## NaNbSe3 [R-3]
PBEsol results
remark: doubtful
static k value: 21

## InAl3P4 [P3m1], +4.5% shear strain between [0001] and [1-100]
PBEsol results
static k value: 11